| Formula | Case | Functional | Remark | Result |
|---|---|---|---|---|
| perovskite SrTiO3 with 4 Sr replaced by Ca in a supercell of 8 formula units | single SQS, (110) film under 0% biaxial strain, space group Pm, pseudocubic axes a ≤ b | PBEsol on r2SCAN+rVV10 geometries | not checked against measurements; for one orientation of the dopants | mean Born effective charge of Sr along a 2.53 e; mean Born effective charge of Sr along b 2.65 e; mean Born effective charge of Sr along c 2.48 e; mean Born effective charge of Ca along a 2.52 e; mean Born effective charge of Ca along b 2.48 e; mean Born effective charge of Ca along c 2.58 e |
| perovskite-phase SrTiO3 | (111) film clamped to the lattice of SrMoO3, space group Cc, pseudocubic axes a ≤ b ≤ c | PBEsol on r2SCAN+rVV10 geometries | not checked against measurements; functionals give different space groups | mean Born effective charge of Sr along a 2.55 e; mean Born effective charge of Sr along b 2.55 e; mean Born effective charge of Sr along c 2.55 e; mean Born effective charge of Ti along a 6.66 e; mean Born effective charge of Ti along b 6.78 e; mean Born effective charge of Ti along c 6.81 e |
| Y/Nb-substituted SrTiO3 in the perovskite structure (1 Ti-site Y and 1 Ti-site Nb per 4 f.u.) | lowest-energy configuration found, zero stress, space group P1, pseudocubic axes with a ≤ b ≤ c | PBEsol on r2SCAN+rVV10 geometries | not checked against measurements | mean Born effective charge of Sr along a 2.51 e; mean Born effective charge of Sr along b 2.53 e; mean Born effective charge of Sr along c 2.58 e; mean Born effective charge of Ti along a 5.84 e; mean Born effective charge of Ti along b 5.83 e; mean Born effective charge of Ti along c 5.71 e |
| perovskite-type SrTiO3 in which yttrium replaces 1 of the strontium atoms and aluminum replaces 1 of the titanium atoms in 8 formula units | P1, one SQS, σij = 0, pseudocubic frame with a ≤ b ≤ c | PBEsol on r2SCAN+rVV10 geometries | not checked against measurements | mean Born effective charge of Sr along a 2.54 e; mean Born effective charge of Sr along b 2.55 e; mean Born effective charge of Sr along c 2.58 e; mean Born effective charge of Y along a 3.93 e; mean Born effective charge of Y along b 4.14 e; mean Born effective charge of Y along c 3.75 e |
| Ga/Nb-substituted SrTiO3 in the perovskite structure (1 Ti-site Ga and 1 Ti-site Nb per 4 f.u.) | lowest-energy configuration found, zero stress, space group P4, pseudocubic axes with a ≤ b ≤ c | PBEsol on r2SCAN+rVV10 geometries | not checked against measurements | mean Born effective charge of Sr along a 2.53 e; mean Born effective charge of Sr along b 2.53 e; mean Born effective charge of Sr along c 2.64 e; mean Born effective charge of Nb along a 8.27 e; mean Born effective charge of Nb along b 8.27 e; mean Born effective charge of Nb along c 6.50 e |
| perovskite-phase SrTiO3 | (110) film at -3% biaxial strain, space group Imm2, pseudocubic axes a ≤ b | PBEsol on r2SCAN+rVV10 geometries | not checked against measurements | mean Born effective charge of Sr along a 2.56 e; mean Born effective charge of Sr along b 2.56 e; mean Born effective charge of Sr along c 2.50 e; mean Born effective charge of Ti along a 7.14 e; mean Born effective charge of Ti along b 7.14 e; mean Born effective charge of Ti along c 7.40 e |
| perovskite SrTiO3 containing 1 Sr vacancy and 2 interstitial H per 4 formula units | stress-free monoclinic Cm phase, most stable ordering found, pseudocubic frame with a ≤ b ≤ c | PBEsol on r2SCAN+rVV10 geometries | not checked against measurements | mean Born effective charge of Sr along a 2.47 e; mean Born effective charge of Sr along b 2.49 e; mean Born effective charge of Sr along c 2.67 e; mean Born effective charge of Ti along a 7.02 e; mean Born effective charge of Ti along b 6.18 e; mean Born effective charge of Ti along c 5.43 e |
| perovskite SrTiO3 with 1 Mg for Ti and 2 Nb for Ti in 4 formula units | lowest arrangement found, stress-free, space group P1, pseudocubic axes a ≤ b ≤ c | PBEsol on r2SCAN+rVV10 geometries | not checked against measurements | mean Born effective charge of Sr along a 2.55 e; mean Born effective charge of Sr along b 2.55 e; mean Born effective charge of Sr along c 2.58 e; mean Born effective charge of Nb along a 6.78 e; mean Born effective charge of Nb along b 6.75 e; mean Born effective charge of Nb along c 6.76 e |
| perovskite SrTiO3 with 4 Hf for Ti in 8 formula units | one quasi-random cell, stress-free, space group Cc, pseudocubic axes a ≤ b ≤ c | PBEsol on r2SCAN+rVV10 geometries | not checked against measurements | mean Born effective charge of Sr along a 2.48 e; mean Born effective charge of Sr along b 2.56 e; mean Born effective charge of Sr along c 2.56 e; mean Born effective charge of Ti along a 6.38 e; mean Born effective charge of Ti along b 6.10 e; mean Born effective charge of Ti along c 6.10 e |
| perovskite SrTiO3 with 1 Hf for Ti in 4 formula units | stress-free, space group P1, pseudocubic axes a ≤ b ≤ c | PBEsol on r2SCAN+rVV10 geometries | not checked against measurements; its symmetry isn't settled | mean Born effective charge of Sr along a 2.50 e; mean Born effective charge of Sr along b 2.50 e; mean Born effective charge of Sr along c 2.62 e; mean Born effective charge of Hf along a 6.39 e; mean Born effective charge of Hf along b 6.39 e; mean Born effective charge of Hf along c 6.49 e |
| perovskite SrTiO3 with 1 V_Ti + 2 V_O per 4 f.u. | lowest-energy configuration found, zero stress, space group P1, pseudocubic axes with a ≤ b ≤ c | PBEsol on r2SCAN+rVV10 geometries | not checked against measurements | mean Born effective charge of Sr along a 2.47 e; mean Born effective charge of Sr along b 2.63 e; mean Born effective charge of Sr along c 2.39 e; mean Born effective charge of Ti along a 4.67 e; mean Born effective charge of Ti along b 4.83 e; mean Born effective charge of Ti along c 5.10 e |
| perovskite-type SrTiO3 in which lanthanum replaces 1 of the strontium atoms and aluminum replaces 1 of the titanium atoms in 4 formula units | lowest-energy configuration found, (001) film under -1% biaxial strain, space group P2, pseudocubic axes with a ≤ b | PBEsol on r2SCAN+rVV10 geometries | not checked against measurements; for one orientation of the dopants | mean Born effective charge of Sr along a 2.58 e; mean Born effective charge of Sr along b 2.51 e; mean Born effective charge of Sr along c 2.67 e; mean Born effective charge of La along a 4.10 e; mean Born effective charge of La along b 4.39 e; mean Born effective charge of La along c 4.35 e |
| perovskite-phase SrTiO3 with 2 niobium substituted for titanium and 1 strontium vacancy for every 8 formula units | lowest-energy configuration found, zero stress, space group P2, pseudocubic axes with a ≤ b ≤ c | PBEsol on r2SCAN+rVV10 geometries | not checked against measurements | mean Born effective charge of Sr along a 2.49 e; mean Born effective charge of Sr along b 2.51 e; mean Born effective charge of Sr along c 2.59 e; mean Born effective charge of Nb along a 7.98 e; mean Born effective charge of Nb along b 8.16 e; mean Born effective charge of Nb along c 8.05 e |
| RP-phase Sr2TiO4 co-doped with 2 La at the Sr site and 2 Sc at the Ti site per 4 f.u. | lowest arrangement found, stress-free, space group Pc, the ideal Ruddlesden-Popper cell's axes a ≤ b | PBEsol on r2SCAN+rVV10 geometries | not checked against measurements | mean Born effective charge of Sr along a 2.38 e; mean Born effective charge of Sr along b 2.38 e; mean Born effective charge of Sr along c 2.70 e; mean Born effective charge of La along a 3.83 e; mean Born effective charge of La along b 3.83 e; mean Born effective charge of La along c 4.37 e |